HSE06 ΔSCF on r2SCAN geometries gives substitutional C on the O site paired with a Ga self-interstitial in β-Ga2O3 [C2/m] (charge +1, on the Ga site with 4 O at 1.84 to 1.87 Å and the O site with 3 Ga at 1.84 to 1.94 Å, atom: Ga with 1 C at 1.82 Å, 3 O at 1.87 to 1.94 Å and 1 Ga at 2.52 Å, part of the defect) (remark: such values missed their lab check, which had only other elements) a Ga 2p XPS chemical shift vs. the mean of all gallium sites in the defect-free crystal of 0.03 eV.
r2SCAN ΔSCF predicts that a Ga atom (neighbours O at 1.84, 1.84, 1.86 and 1.88 Å; nearest metal Ga at 2.98 Å; 2.39 Å from the defect) at interstitial H (charge +1; as a hydroxyl; nearest metals Ga at 2.4 Å, Zn at 2.5 Å, Zn at 2.7 Å, Zn at 2.8 Å and Ga at 2.9 Å) in InGaZnO4 in the amorphous state (remark: not checked against measurements; a learned potential made the glass; includes a lasting rearrangement of the glass; without the cell's charged background, about 0.2 eV higher per unit of positive charge) has a gallium 2p core-level binding energy minus its mean value in the film without defects of 0.34 eV.
LAK ΔSCF on r2SCAN geometries gives a Ga atom (neighbours O at 1.89, 1.95, 1.96 and 2.00 Å; H at 1.69 Å; nearest metal In at 2.96 Å; 1.69 Å from the defect) at an O vacancy holding two H (charge 0; as two H on metals; the missing O was bonded to 2 In, 1 Ga and 1 Zn; nearest metals Zn at 1.9 Å, In at 2.2 Å, Ga at 2.3 Å, In at 2.6 Å and Zn at 3.1 Å) in amorphous In-Ga-Zn-O (In:Ga:Zn = 2:1:2) (remark: not checked against measurements; a learned potential made the glass; includes a lasting rearrangement of the glass) a gallium 2p core-level binding energy minus its mean value in the film without defects of 0.17 eV.
r2SCAN ΔSCF predicts that substitutional As on the N site paired with substitutional F on the N site in GaN (charge 0, atom: Ga with 2 N at 1.98 to 1.99 Å, 1 As at 2.33 Å, 1 Ga at 2.48 Å and 1 F at 2.57 Å, 2.3 Å from the defect) (remark: such values missed their lab check, which had only other elements) has a Ga 2p BE shift vs. pristine crystal of -0.65 eV, an initial-state Ga 2p binding-energy shift with respect to the pristine crystal of -0.14 eV and a final-state relaxation contribution to the Ga 2p BE shift from the perfect-lattice value of -0.51 eV.
r2SCAN ΔSCF predicts that a Ga atom (with a share of the trapped electrons; neighbours O at 1.82, 1.89 and 2.00 Å; nearest metal Zn at 2.39 Å; 3.39 Å from the defect) at interstitial H (charge -1; as a hydroxyl; nearest metals Ga at 2.4 Å, Zn at 2.5 Å, Zn at 2.5 Å, Zn at 2.6 Å and Zn at 3.0 Å) in Ga-Zn-O in the amorphous phase (Ga:Zn at. ratio 1:5) (remark: not checked against measurements; a learned potential made the glass; it may ionize in a larger cell; metals trap two of the electrons, and in HSE06 such forms are almost never as stable as charge +1; includes a lasting rearrangement of the glass; without the cell's charged background, about 0.2 eV higher per unit of positive charge) has a gallium 2p core-level binding energy minus its mean value in the film without defects of -0.61 eV.
PBEsol ΔSCF on r2SCAN geometries gives substitutional Y on the Ga site in GaAs (charge 0, atom: Ga with 4 As at 2.43 to 2.46 Å, 4.1 Å from the defect) (remark: such values missed their lab check, which had only other elements; one k-point can split like atoms by about 0.3 eV) a Ga 2p BE shift vs. pristine crystal of 0.00 eV.
PBEsol ΔSCF on HSE06 geometries gives a Ga atom (bonded to 5 O at 1.91 to 2.12 Å; 1.0 Å into the amorphous In3GaZn2O8 from the interface) in a stack of a-Al2O3/a-In3GaZn2O8 stack (remark: atoms' shifts narrowly missed their lab check; one small model of the interface) a Ga 2p XPS peak shift towards higher binding energy from the average position inside the amorphous In3GaZn2O8 of 0.35 eV, an initial-state contribution to the Ga 2p core-level shift relative to the mean line inside the amorphous In3GaZn2O8 of 0.24 eV and a final-state contribution to the Ga 2p core-level shift relative to the mean line inside the amorphous In3GaZn2O8 of 0.11 eV.
r2SCAN ΔSCF predicts that a Ga atom (neighbours O at 1.82, 1.86, 1.89, 2.02 and 2.14 Å; nearest metal Zn at 3.01 Å) in amorphous In-Ga-Zn-O (In:Ga:Zn = 1:2:1) (pristine, quenched model 3) (remark: not checked against measurements; a learned potential made the glass) has a gallium 2p core-level binding energy minus its mean value in the film without defects of 0.34 eV.
HSE06 ΔSCF on r2SCAN geometries predicts that a Ga atom (with a share of the trapped electrons; neighbours O at 1.85, 1.89 and 1.99 Å; nearest metal Ga at 2.53 Å; 1.61 Å from the defect) at an O vacancy (charge 0; the missing O was bonded to 3 Ga; nearest metals Ga at 1.4 Å, Ga at 1.6 Å, Ga at 3.3 Å, Zn at 3.3 Å and Zn at 3.3 Å) in amorphous In-Ga-Zn-O (In:Ga:Zn = 1:3:2) (remark: not checked against measurements; a learned potential made the glass) has a gallium 2p core-level binding energy minus its mean value in the film without defects of -0.40 eV.
LAK ΔSCF on r2SCAN geometries gives a Ga atom (neighbours O at 1.81, 1.81, 1.87 and 1.88 Å; nearest metal In at 2.98 Å) in In-Ga-O in the amorphous phase (In:Ga at. ratio 3:1) (pristine, quenched model 2) (remark: not checked against measurements; a learned potential made the glass) a gallium 2p core-level binding energy minus its mean value in the film without defects of -0.37 eV.
r2SCAN ΔSCF predicts that a Ga atom (neighbours O at 1.83, 1.87 and 1.92 Å; H at 1.60 Å; nearest metal In at 2.97 Å; 1.6 Å from the defect) at an O vacancy holding one H (charge +1; as H on metal; the missing O was bonded to 1 In, 1 Ga and 1 Zn; nearest metals Ga at 1.8 Å, In at 2.3 Å, Zn at 2.6 Å, Ga at 3.3 Å and Zn at 3.5 Å) in amorphous In-Ga-Zn-O (In:Ga:Zn = 2:1:1) (remark: not checked against measurements; a learned potential made the glass; without the cell's charged background, about 0.2 eV higher per unit of positive charge) has a gallium 2p core-level binding energy minus its mean value in the film without defects of 0.36 eV.
PBEsol ΔSCF on HSE06 geometries gives a Ga atom (bonded to 1 H at 1.83 Å and 4 N at 1.98 to 2.03 Å; bonded to the added H; 6.1 Å into the Al0.25Ga0.75N from the interface at the N face (000-1) of GaN) at interstitial H (charge -1; 5.4 Å into the Al0.25Ga0.75N from the interface at the N face (000-1) of GaN) in a stack of Al0.25Ga0.75N/GaN(0001) with the Al0.25Ga0.75N coherently strained to the substrate (remark: atoms' shifts narrowly missed their lab check; one small model of the interface; the alloy is an ordered stand-in) a Ga 2p core-level shift relative to the same atom in the defect-free structure of -0.69 eV, a Ga 2p core-level shift in the initial-state approximation, with respect to the same atom in the absence of the defect of -0.66 eV and a final-state contribution to the Ga 2p core-level shift relative to the same atom without the defect of -0.03 eV.
r2SCAN ΔSCF gives a Ga atom (with a share of the trapped electrons; neighbours O at 1.88, 1.90 and 1.97 Å; nearest metal Zn at 2.39 Å; 3.44 Å from the defect) at an O vacancy holding one H (charge -1; as H on metal; the missing O was bonded to 2 Ga and 2 Zn; nearest metals Ga at 1.8 Å, Zn at 2.6 Å, Zn at 2.8 Å, Zn at 3.3 Å and Zn at 3.4 Å) in amorphous Ga-Zn oxide (Ga:Zn = 1:2) (remark: not checked against measurements; a learned potential made the glass; metals trap two of the electrons, and in HSE06 such forms are almost never as stable as charge +1; includes a lasting rearrangement of the glass; without the cell's charged background, about 0.2 eV higher per unit of positive charge) a gallium 2p core-level binding energy minus its mean value in the film without defects of -0.72 eV.
HSE06 ΔSCF on r2SCAN geometries gives a Ga atom (with a share of the trapped electrons; neighbours O at 1.83, 1.87 and 1.93 Å; nearest metal Zn at 2.74 Å; 1.57 Å from the defect) at an O vacancy (charge 0; the missing O was bonded to 1 In, 1 Ga and 2 Zn; nearest metals Ga at 1.6 Å, In at 1.7 Å, Zn at 2.4 Å, Zn at 2.5 Å and Zn at 3.5 Å) in amorphous In-Ga-Zn-O (In:Ga:Zn = 4:1:1) (remark: not checked against measurements; a learned potential made the glass) a gallium 2p core-level binding energy minus its mean value in the film without defects of -0.35 eV.
HSE06 ΔSCF predicts that a Ga atom (bonded to 3 N at 1.97 to 2.12 Å and 1 Ga at 2.63 Å; 1.8 Å from the defect's centre; 6.2 Å into the GaN from the interface at the Ga face (0001) of GaN) at an N vacancy (charge -1; 5.9 Å into the GaN from the interface at the N face (000-1) of GaN) in a stack of SiO2 on the polar faces of GaN (remark: atoms' shifts narrowly missed their lab check; one small model of the interface) has a Ga 2p binding energy shift referenced to the average in the interior of defect-free GaN of -0.75 eV.
r2SCAN ΔSCF gives a Ga atom (neighbours O at 1.85, 1.88 and 1.93 Å; H at 1.64 Å; nearest metal Ga at 3.06 Å; 1.64 Å from the defect) at an O vacancy holding one H (charge +1; as H on metal; the missing O was bonded to 2 Ga and 1 Zn; nearest metals Ga at 1.9 Å, Ga at 2.0 Å, Ga at 3.2 Å, Ga at 3.3 Å and Zn at 3.5 Å) in Ga-Zn-O in the amorphous phase (Ga:Zn at. ratio 5:1) (remark: not checked against measurements; a learned potential made the glass; without the cell's charged background, about 0.2 eV higher per unit of positive charge) a gallium 2p core-level binding energy minus its mean value in the film without defects of 0.05 eV.
r2SCAN ΔSCF predicts that a Ga atom (with a share of the trapped electrons; neighbours O at 1.87, 1.89 and 1.93 Å; nearest metal In at 2.69 Å; 4.56 Å from the defect) at interstitial H (charge -1; as a hydroxyl; nearest metals Ga at 2.5 Å, In at 2.6 Å, Ga at 2.6 Å, In at 2.8 Å and Ga at 2.9 Å) in In-Ga-O in the amorphous phase (In:Ga at. ratio 1:2) (remark: not checked against measurements; a learned potential made the glass; metals trap two of the electrons, and in HSE06 such forms are almost never as stable as charge +1; includes a lasting rearrangement of the glass; without the cell's charged background, about 0.2 eV higher per unit of positive charge) has a gallium 2p core-level binding energy minus its mean value in the film without defects of -0.27 eV.
r2SCAN ΔSCF predicts that a Ga atom (neighbours O at 1.80, 1.84 and 1.93 Å; H at 1.60 Å; nearest metal Zn at 2.95 Å; 1.6 Å from the defect) at interstitial H (charge -1; as H on metal; nearest metals Ga at 1.6 Å, Zn at 1.9 Å, Zn at 2.6 Å, Ga at 2.7 Å and Ga at 3.1 Å) in amorphous In-Ga-Zn oxide (In:Ga:Zn = 1:3:6) (remark: not checked against measurements; a learned potential made the glass; usually not the lowest form at this charge; without the cell's charged background, about 0.2 eV higher per unit of positive charge) has a gallium 2p core-level binding energy minus its mean value in the film without defects of -0.29 eV.
HSE06 ΔSCF on r2SCAN geometries gives a Ga atom (neighbours O at 1.82, 1.86, 1.91, 2.06 and 2.15 Å; nearest metal Zn at 2.66 Å) in amorphous In-Ga-Zn-O (In:Ga:Zn = 2:1:3) (pristine, quenched model 2) (remark: not checked against measurements; a learned potential made the glass) a gallium 2p core-level binding energy minus its mean value in the film without defects of -0.11 eV.
r2SCAN ΔSCF on HSE06 geometries gives a Ga atom (bonded to 5 O at 1.87 to 2.03 Å; 5.6 Å into the amorphous InGaZnO4 from the interface) in a stack of a-Al2O3/a-InGaZnO4 stack (remark: atoms' shifts narrowly missed their lab check; one small model of the interface) a Ga 2p XPS peak shift towards higher binding energy from the average position inside the amorphous InGaZnO4 of -0.07 eV.
HSE06 ΔSCF on r2SCAN geometries gives a Ga atom (with a share of the trapped electrons; neighbours O at 1.86, 1.87 and 2.01 Å; nearest metal Ga at 2.38 Å; 4.33 Å from the defect) at an O vacancy holding one H (charge -1; as H on metal; the missing O was bonded to 3 Ga; nearest metals Ga at 1.8 Å, Ga at 1.9 Å, Ga at 2.3 Å, Zn at 3.1 Å and Zn at 3.2 Å) in Ga-Zn-O in the amorphous phase (Ga:Zn at. ratio 1:1) (remark: not checked against measurements; a learned potential made the glass; metals trap two of the electrons, and in HSE06 such forms are almost never as stable as charge +1; without the cell's charged background, about 0.2 eV higher per unit of positive charge) a gallium 2p core-level binding energy minus its mean value in the film without defects of -0.37 eV.
r2SCAN ΔSCF predicts that a Ga atom (with a share of the trapped electrons; neighbours O at 1.91, 1.98, 2.00 and 2.13 Å; nearest metal Ga at 2.67 Å; 1.66 Å from the defect) at an O vacancy (charge 0; the missing O was bonded to 1 In and 2 Ga; nearest metals Ga at 1.3 Å, Ga at 1.7 Å, In at 2.5 Å, Ga at 3.1 Å and Ga at 3.4 Å) in amorphous In-Ga-Zn-O (In:Ga:Zn = 1:4:1) (remark: not checked against measurements; a learned potential made the glass) has a gallium 2p core-level binding energy minus its mean value in the film without defects of -0.24 eV.
LAK ΔSCF on r2SCAN geometries gives a Ga atom (neighbours O at 1.79, 1.83, 1.92, 1.99 and 2.12 Å; nearest metal Ga at 2.88 Å; 2.44 Å from the defect) at interstitial H (charge +1; as a hydroxyl; nearest metals Ga at 2.4 Å, In at 2.6 Å, Ga at 2.9 Å, In at 3.0 Å and In at 3.2 Å) in In-Ga-O in the amorphous phase (In:Ga at. ratio 1:1) (remark: not checked against measurements; a learned potential made the glass; without the cell's charged background, about 0.2 eV higher per unit of positive charge) a gallium 2p core-level binding energy minus its mean value in the film without defects of 0.14 eV.
HSE06 ΔSCF gives a Ga atom (bonded to 4 O at 1.82 to 1.95 Å; 2.5 Å from the defect's centre; 5.1 Å into the amorphous InGa3Zn2O8 from the interface) at an O vacancy (charge +2; 4.1 Å into the amorphous InGa3Zn2O8 from the interface) in a stack of a-HfO2/a-InGa3Zn2O8 stack (remark: atoms' shifts narrowly missed their lab check; one small model of the interface; includes a wider rearrangement of the stack; atoms move off their sites) a Ga 2p core-level shift relative to the same atom in the defect-free structure of 0.71 eV.
LAK ΔSCF on r2SCAN geometries gives a random atom in amorphous Ga-Zn oxide (Ga:Zn = 2:1) (defect-free) (remark: not checked against measurements; a learned potential made the glass) a Ga 2p XPS binding-energy shift from the element's mean in the defect-free film (4-site average) of -0.16 eV, a Ga 2p binding energy minus its mean over Ga atoms in the defect-free film, lowest of 4 sites of -0.50 eV, a ΔBE(Ga 2p) relative to the Ga mean in the defect-free film (max of 4 sites) of 0.26 eV, a 1σ of the Ga 2p CLS (N = 4 sites) of 0.31 eV, an O 1s XPS binding-energy shift from the element's mean in the defect-free film (16-site average) of -0.09 eV and an O 1s binding energy minus its mean over O atoms in the defect-free film, lowest of 16 sites of -0.77 eV.
HSE06 ΔSCF on r2SCAN geometries gives a Ga atom (neighbours O at 1.87, 1.90, 1.91, 1.98 and 2.05 Å; nearest metal Zn at 2.66 Å) in amorphous In-Ga-Zn-O (In:Ga:Zn = 2:3:1) (pristine, quenched model 2) (remark: not checked against measurements; a learned potential made the glass) a gallium 2p core-level binding energy minus its mean value in the film without defects of 0.21 eV.
r2SCAN ΔSCF predicts that an arsenic–gallium divacancy in CuAu-I ordered InGaAs2 (In and Ga in alternate (001) planes (the real alloy is mostly random), charge 0, atom: Ga with 3 As at 2.41 Å, 3.1 Å from the defect) (remark: such values missed their lab check, which had only other elements; one k-point can split like atoms by about 0.3 eV) has a Ga 2p BE shift vs. pristine crystal of 0.43 eV, an initial-state Ga 2p binding-energy shift with respect to the pristine crystal of 0.57 eV and a final-state relaxation contribution to the Ga 2p BE shift from the perfect-lattice value of -0.14 eV.
PBEsol ΔSCF on r2SCAN geometries predicts that Ga on Si's site next to interstitial H in zinc-blende SiGe [F-43m] (an ordered alloy, charge 0, atom: Ga with 1 H at 1.70 Å and 3 Ge at 2.39 to 2.41 Å, part of the defect) (remark: such values missed their lab check, which had only other elements; one k-point can split like atoms by about 0.3 eV) has a Ga 2p XPS chemical shift vs. Ga on the Si site (q = -1) of 0.76 eV.